DFT results

- amorphous Al₂O₃ with 7.2 OH/nm², inhibitor layer of FC6H4NH2 (bound by FC6H4NH2 + OH* → C6H5NF* + H2O), in-plane cell area 1.11 nm²: HSE06-D3(BJ)//r2SCAN+rVV10 (remark: r2SCAN+rVV10 missed its lab check on layers' densities and losses; one patch of a glass that a learned potential made; the full layer is unfavourable at 200 °C and 100 Pa; the slab has a lower form) saturation coverage (until sites run out or further molecules gain over 0.5 eV less than the first) 3.6 molecules per nm²
- bare Mo(110), inhibitor layer of 3-hexyne (bound by hexyne → C6H9* + ½ H2), 1.54 nm² cell: RPBE//r2SCAN+rVV10 (remark: r2SCAN+rVV10 missed its lab check on layers' densities and losses) saturation coverage (until sites run out or further molecules gain over 2.0 eV less than the first) 2.6 molecules per nm²
- bare (111) face of copper, inhibitor layer of diethyl sulfide (bound by Et2S → C4H9S* + ½ H2), in-plane cell area 1.48 nm²: rev-vdW-DF2//r2SCAN+rVV10 (remark: r2SCAN+rVV10 missed its lab check on layers' densities and losses; the full layer is unfavourable at 200 °C and 100 Pa) saturation coverage (until sites run out or further molecules gain over 0.5 eV less than the first) 2.7 molecules per nm²
- bare (110) face of tungsten, inhibitor layer of pentanenitrile (bound by BuCN → C5H8N* + ½ H2), in-plane cell area 1.48 nm²: r2SCAN+rVV10 (remark: this method missed its lab check on layers' densities and losses) saturation coverage (until sites run out or further molecules gain over 2.0 eV less than the first) 2.7 molecules per nm²
- amorphous HfO2 with 6.7 OH per nm², inhibitor layer of benzotriazole (bound by benzotriazole + OH* → C6H4N3* + H2O), 1.19 nm² cell: HSE06-D3(BJ)//r2SCAN+rVV10 (remark: r2SCAN+rVV10 missed its lab check on layers' densities and losses; one patch of a glass that a learned potential made) saturation coverage (until sites run out or further molecules gain over 0.5 eV less than the first) 4.2 molecules per nm²
- amorphous TiO₂ with 4.1 OH/nm², inhibitor layer of aniline (bound by aniline + OH* → C6H6N* + H2O), in-plane cell area 1.46 nm²: HSE06-D3(BJ)//r2SCAN+rVV10 (remark: r2SCAN+rVV10 missed its lab check on layers' densities and losses; one patch of a glass that a learned potential made; the full layer is unfavourable at 200 °C and 100 Pa) saturation coverage (until sites run out or further molecules gain over 0.5 eV less than the first) 2.0 molecules per nm²
- amorphous SiO2 with 4.1 OH per nm², inhibitor layer of aniline (bound by aniline + OH* → C6H6N* + H2O), 1.45 nm² cell: HSE06-D3(BJ)//r2SCAN+rVV10 (remark: r2SCAN+rVV10 missed its lab check on layers' densities and losses; one patch of a glass that a learned potential made; the full layer is unfavourable at 200 °C and 100 Pa; the slab has a lower form; this layer may not form) saturation coverage (until sites run out or further molecules gain over 0.5 eV less than the first) 3.4 molecules per nm²
- amorphous Ta₂O₅ with 4.7 OH/nm², inhibitor layer of 3-hexyne (bound by hexyne + H* → C6H11*), in-plane cell area 1.27 nm²: r2SCAN+rVV10 (remark: this method missed its lab check on layers' densities and losses; one patch of a glass that a learned potential made; the slab has a lower form; this layer may not form) saturation coverage (until sites run out or further molecules gain over 0.6 eV less than the first) 3.1 molecules per nm²
- bare Ru(0001), inhibitor layer of isopropanol (bound by iPrOH → C3H7O* + ½ H2), 1.57 nm² cell: r2SCAN+rVV10 (remark: this method missed its lab check on layers' densities and losses) saturation coverage (until sites run out or further molecules gain over 0.8 eV less than the first) 3.8 molecules per nm²
- amorphous Si3N4 with 4.3 NH2 and 4.3 NH per nm², inhibitor layer of CF3C2H4SH (bound by CF3C2H4SH + NH2* → C3H4SF3* + NH3), 1.16 nm² cell: HSE06-D3(BJ)//r2SCAN+rVV10 (remark: r2SCAN+rVV10 missed its lab check on layers' densities and losses; one patch of a glass that a learned potential made; the slab has a lower form; this layer may not form) saturation coverage (until sites run out or further molecules gain over 0.6 eV less than the first) 3.4 molecules per nm²
- silicon (100) surface, 2×1 dimer reconstruction, with one hydrogen atom on each dimer atom, inhibitor layer of butylphosphonic acid (bound by BuPO3H2 + H* → PC4H10O3* + H2), in-plane cell area 1.18 nm²: rev-vdW-DF2//r2SCAN+rVV10 (remark: r2SCAN+rVV10 missed its lab check on layers' densities and losses; this layer may not form) saturation coverage (until sites run out or further molecules gain over 0.5 eV less than the first) 5.1 molecules per nm²
- model Ru native oxide: disordered RuO₂ overlayer on Ru(0001), 3.8 OH per nm², inhibitor layer of aniline (bound by aniline + OH* → C6H6N* + H2O), in-plane cell area 1.57 nm²: RPBE//r2SCAN+rVV10 (remark: r2SCAN+rVV10 missed its lab check on layers' densities and losses; its electronic state is in doubt; one patch of a glass that a learned potential made; sensitive to the site) saturation coverage (until sites run out or further molecules gain over 0.6 eV less than the first) 2.5 molecules per nm²
- amorphous InGaZnO₄ with 6.9 OH/nm², inhibitor layer of butanethiol (bound by BuSH + OH* → C4H9S* + H2O), in-plane cell area 1.16 nm²: r2SCAN+rVV10 (remark: this method missed its lab check on layers' densities and losses; one patch of a glass that a learned potential made; the slab has a lower form) saturation coverage (until sites run out or further molecules gain over 1.0 eV less than the first) 5.2 molecules per nm²
- clean TiN (100) facet, inhibitor layer of acetic acid (bound by AcOH → C2H3O2* + ½ H2), in-plane cell area 1.78 nm²: rev-vdW-DF2//r2SCAN+rVV10 (remark: r2SCAN+rVV10 missed its lab check on layers' densities and losses) saturation coverage (until sites run out or further molecules gain over 1.5 eV less than the first) 5.6 molecules per nm²
- amorphous WO3 with 4.1 OH per nm² (a model of tungsten's native oxide), inhibitor layer of aniline (bound by aniline + OH* → C6H6N* + H2O), 1.46 nm² cell: r2SCAN+rVV10 (remark: this method missed its lab check on layers' densities and losses; one patch of a glass that a learned potential made; this layer may not form) saturation coverage (until sites run out or further molecules gain over 0.5 eV less than the first) 2.7 molecules per nm²
- Cu₂O(100) with 5.6 bridging OH/nm² (model of native copper oxide), inhibitor layer of trimethoxy(propyl)silane (bound by Si(nPr)(OMe)3 + H* → SiC5H13O2* + CH4O), in-plane cell area 1.43 nm²: optB88-vdW//r2SCAN+rVV10 (remark: r2SCAN+rVV10 missed its lab check on layers' densities and losses; this layer may not form) saturation coverage (until sites run out or further molecules gain over 0.5 eV less than the first) 2.1 molecules per nm²